Computed values

| Crystal | Functional | Remark | Ratio of maximum to minimum directional lattice thermal conductivity at 300 K from the Boltzmann transport equation with r2SCAN+U | Lattice thermal conductivity along the least conductive direction at 300 K (BTE, r2SCAN+U) [W/mK] | Mean phonon thermal conductivity κph at 300 K calculated using r2SCAN with a Hubbard U correction [W/mK] |
|---|---|---|---|---|---|
| spinel Ni2GeO4 | Boltzmann equation in r²SCAN+U | without scattering by spins | 1.00 | 37.18 | 37.18 |